DFT results

Calculations on one CO molecule in amorphous-phase As₂Se₃ with transition-state theory on PBE0-D3(BJ) on r²SCAN+rVV10 geometries (remark: not checked against measurements; a learned potential made the glass; uncertain by an order of magnitude or more; a real film may be far more permeable; in some cells a lower path may be missing, or one of the path's saddles is unconfirmed, so the barrier may be too low) yield a log10 of the permeability in mol/(m s Pa) (dilute gas, 25 °C, median over 5 cells) of -28.2, a log10 of the permeability in mol/(m s Pa) (dilute gas, 200 °C, median over 5 cells) of -23.3 and a log10 of the permeability in mol/(m s Pa) (dilute gas, 400 °C, median over 5 cells) of -20.7.
With transition-state theory on r²SCAN+rVV10, we obtain for one triplet O2 molecule in amorphous-phase ZrSiO₄ (at one cell's bottleneck, in a ring of 2 Zr, 4 Si and 6 O atoms, centred 1.7 Å from the nearest atom of the undisturbed glass, closest contact O to O 2.41 Å) (remark: not checked against measurements; a learned potential made the glass; the search can miss sites where the gas takes an electron or reacts; uncertain by an order of magnitude or more; a real film may be far more permeable) a log10 of the permeability in mol/(m s Pa) (that cell's, dilute gas, 25 °C) of -50.1, a log10 of the permeability in mol/(m s Pa) (that cell's, dilute gas, 200 °C) of -37.3, a log10 of the permeability in mol/(m s Pa) (that cell's, dilute gas, 400 °C) of -30.8 and a log10 of the permeability in mol/(m s Pa) (that cell's, dilute gas, 900 °C) of -24.1.
With transition-state theory on r²SCAN+rVV10, we obtain for one H2O molecule in amorphous-phase Hf₂Si₂O₅N₂ (remark: not checked against measurements; a learned potential made the glass; for the intact gas, which may also react with the glass; may be too low, as a cell with no path isn't counted; uncertain by an order of magnitude or more; a real film may be far more permeable; in some cells the gas reacts beyond the saddle, or a lower path may be missing) a log10 of the permeability in mol/(m s Pa) (dilute gas, 200 °C, median over 4 cells) of -36.0, a log10 of the permeability in mol/(m s Pa) (dilute gas, 400 °C, median over 4 cells) of -30.2 and a log10 of the permeability in mol/(m s Pa) (dilute gas, 900 °C, median over 4 cells) of -24.2.
Calculations on one HF molecule in amorphous-phase GeO₂ (at one cell's bottleneck, in a ring of 9 Ge and 9 O atoms, centred 2.08 Å from the nearest atom of the undisturbed glass, closest contact H to O 2.19 Å) with transition-state theory on r²SCAN+rVV10 (remark: not checked against measurements; a learned potential made the glass; uncertain by an order of magnitude or more; a real film may be far more permeable) yield a log10 of the permeability in mol/(m s Pa) (that cell's, dilute gas, 200 °C) of -12.3 and a log10 of the permeability in mol/(m s Pa) (that cell's, dilute gas, 400 °C) of -12.8.
With transition-state theory on rev-vdW-DF2 on r²SCAN+rVV10 geometries, we obtain for one Ne atom in amorphous-phase Al₂SiO₅ (remark: not checked against measurements; a learned potential made the glass; uncertain by an order of magnitude or more; a real film may be far more permeable) a log10 of the permeability in mol/(m s Pa) (dilute gas, 25 °C, median over 5 cells) of -45.2, a log10 of the permeability in mol/(m s Pa) (dilute gas, 200 °C, median over 5 cells) of -33.7, a log10 of the permeability in mol/(m s Pa) (dilute gas, 400 °C, median over 5 cells) of -27.9 and a log10 of the permeability in mol/(m s Pa) (dilute gas, 900 °C, median over 5 cells) of -21.9.
With transition-state theory on rev-vdW-DF2 on r²SCAN+rVV10 geometries, we obtain for one N2 molecule in amorphous MgSiO3 (remark: not checked against measurements; a learned potential made the glass; uncertain by an order of magnitude or more; a real film may be far more permeable; in some cells a lower path may be missing, or the top is approximate, as no saddle converged, or counted from a lower form of the glass, or one of the path's saddles is unconfirmed, so the barrier may be too low) a log10 of the permeability in mol/(m s Pa) (dilute gas, 25 °C, median over 5 cells) of -69.7, a log10 of the permeability in mol/(m s Pa) (dilute gas, 200 °C, median over 5 cells) of -49.8, a log10 of the permeability in mol/(m s Pa) (dilute gas, 400 °C, median over 5 cells) of -39.6 and a log10 of the permeability in mol/(m s Pa) (dilute gas, 900 °C, median over 5 cells) of -29.3.
With transition-state theory on r²SCAN+rVV10, we obtain for one NH3 molecule in Si-rich a-SiN:H with 13 at.% H (Si₅₂N₅₆H₁₆ model) (in the limiting constriction of one cell, whose centre lies 1.72 Å from the nearest atom of the undistorted network, shortest contact 1.77 Å for N···Si) (remark: not checked against measurements; the glass is a bond-switching model; bonds of the glass change; may hold only below about 10^5 Pa; for the intact gas, which may also react with the glass; the gas reacts beyond the saddle; a lower path may be missing; uncertain by an order of magnitude or more; a real film may be far more permeable) a log10 of the permeability in mol/(m s Pa) (that cell's, dilute gas, 25 °C) of -74.9.
Calculations on one HF molecule in BSG (Si₃₀B₈O₇₂, B:Si = 4:15) (at one cell's bottleneck, in a ring of 6 Si, 1 B and 7 O atoms, centred 2.13 Å from the nearest atom of the undisturbed glass, closest contact H to O 1.59 Å) with transition-state theory on r²SCAN+rVV10 (remark: not checked against measurements; the glass is a bond-switching model; one of the path's saddles is unconfirmed, so the barrier may be too low; uncertain by an order of magnitude or more; a real film may be far more permeable) yield a log10 of the permeability in mol/(m s Pa) (that cell's, dilute gas, 200 °C) of -15.5, a log10 of the permeability in mol/(m s Pa) (that cell's, dilute gas, 400 °C) of -15.3 and a log10 of the permeability in mol/(m s Pa) (that cell's, dilute gas, 900 °C) of -15.1.